RuSi2(100) slab (Cmce, orthorhombic), Ru termination above 4 Si, from the bulk band edges; HSE; CBM depth below vacuum: 3.30 eV
YBiO4 (P2/c), Cr on Bi's site, in equilibrium with the phases into which the crystal would decompose; r²SCAN with HSE06 band edges (remark: further charges may be stable); E_form (EF at midgap): 0.50 eV
Bi10O24Se3 (C2, monoclinic), Bi monovacancy, 4c lattice site at (0.24, 0.5, 0.82) in reduced coordinates; HSE; (3-/+) level relative to the valence band maximum: 1.66 eV; (3-/+) level's depth below the conduction band minimum: 2.25 eV
InCo2Np2(110) slab (P4/mbm, tetragonal), Np termination above 2 In and, on the other side, Co termination above Np2Co2; r²SCAN; average surface energy of the two slab faces: 1.37 J/m^2; average tensile surface stress (τ11 + τ22)/2: -0.2 N/m
PdCuF6 (P-1, triclinic); r²SCAN; formation energy from the elements: -1.61 eV/atom
Ni2TmB2C(001) slab (I4/mmm, tetragonal), TmC termination above B; r²SCAN; vacuum work function: 3.19 eV
wurtzite-derived Mg2SbN3 (Cmc21), N vacancy, site 8b at 0.16 0.17 0.39, in equilibrium with the phases into which the crystal would decompose; r²SCAN with HSE06 band edges (remark: further charges may be stable); formation energy E_f of the defect with charge +2 for a Fermi level at the top of the valence band: -0.46 eV; formation energy E_f of the defect with charge +1 for a Fermi level at the top of the valence band: -0.92 eV; formation energy E_f of the defect with charge 0 for a Fermi level at the top of the valence band: 1.74 eV
3C-SiC, interstitial Cr diffusion, singly positive, unpaired electrons: 5; r²SCAN (remark: this method missed its lab check); migration barrier in all three dimensions: 3.04 eV
GaInCuAgTe4(001) slab (I-4, tetragonal), a half layer of Te termination above AgGa, from the bulk band edges; HSE; E_vac − E_VBM: 4.85 eV
C9H11ClCuN6(100) slab (Pmn2_1, orthorhombic), CuC3N2H3Cl termination above H, from the bulk band edges; HSE; E_vac − E_VBM: 7.18 eV
chalcopyrite Ga2AsP (I-42d), (110) surface, ending in Ga2AsP over Ga2AsP, from the bulk band edges; HSE; E_vac − E_VBM: 5.50 eV
CrMnY2O6(010) slab (P2_1/c, monoclinic), 2 O termination above Y, pattern: 2 of 2 that end so, from the bulk band edges; HSE; CBM depth below vacuum: 3.44 eV
MgTa2O6 (P42/mnm), (101) surface, ending in half a plane of Mg over O, from the bulk band edges; r²SCAN; CBM depth below vacuum: 3.75 eV
Fe4TmB(10-11) slab (P6/mmm, hexagonal), a half layer of Tm termination above Fe; r²SCAN; mean in-plane tensile surface stress: 0.7 N/m
AlBaSiH(10-10) slab (P3m1, trigonal), AlH termination above Si and, on the other side, Ba termination above Si; r²SCAN; average surface energy of the two slab faces: 0.93 J/m^2; offset of the empty surface band minimum below the bulk CBM: 0.20 eV; average tensile surface stress (τ11 + τ22)/2: 1.2 N/m
AuTeBr (P2_1/c, monoclinic); HSE; theoretical Eg (monolayer): 1.96 eV
Cd2SO6H2 (C2/c, monoclinic), C on the O site, 8f site at (0.11, 0.42, 0.41); r²SCAN with HSE06 band edges; (+/2+) level relative to the valence band maximum: 2.24 eV; (+/2+) level's depth below the conduction band minimum: 2.34 eV; (2-/-) level relative to the valence band maximum: 4.05 eV; (2-/-) level's depth below the conduction band minimum: 0.52 eV
monoclinic ZrO2 (P21/c), Si on Zr's site next to Ta on Zr's site; HSE; metastable (0/+) level relative to the valence band maximum: 4.73 eV; metastable (0/+) level's depth below the conduction band minimum: 0.48 eV; metastable (-/0) level relative to the valence band maximum: 4.65 eV; metastable (-/0) level's depth below the conduction band minimum: 0.55 eV
GeAs2O4 (P21/c), O vacancy, site 4e at 0.46 0.11 0.75; DD-RSH-CAM (remark: further charges may be stable); (0/2+) level relative to the valence band maximum: 1.60 eV; (0/2+) level's depth below the conduction band minimum: 3.40 eV
O3-NaRhO2 (R-3m), interstitial Rh; DD-RSH-CAM; (+/2+) level relative to the valence band maximum: 0.86 eV; (+/2+) level's depth below the conduction band minimum: 3.50 eV; (0/+) level relative to the valence band maximum: 2.58 eV; (0/+) level's depth below the conduction band minimum: 1.77 eV; (-/0) level relative to the valence band maximum: 4.12 eV; (-/0) level's depth below the conduction band minimum: 0.24 eV
AgSr(001) slab (Pnma, orthorhombic), a half layer of AgSr termination above AgSr; r²SCAN; outward relaxation of surface Sr atoms relative to the slab center: -0.07 Å; outward relaxation of surface Ag atoms relative to the slab center: -0.31 Å
Ti2NiO5(100) slab (Cmcm, orthorhombic), Ti2NiO5 termination above Ti2NiO5; r²SCAN+U; specific surface energy: 0.94 J/m^2
ordered Hf0.5Zr0.5O2 (Pc, monoclinic), Sc on the Hf site neighboring H at an interstitial site, modeled as an ordered alloy; HSE; M_tot (q = +1): 1 μB; M_tot (q = 0): 0 μB; M_tot (q = -2): 0 μB
sulvanite-type TaCu3S4 (P-43m, cubic), Cu interstitial; r²SCAN with HSE06 band edges (remark: further charges may be stable); number of unpaired spins in charge state +1: 0.00; number of unpaired spins in charge state 0: 1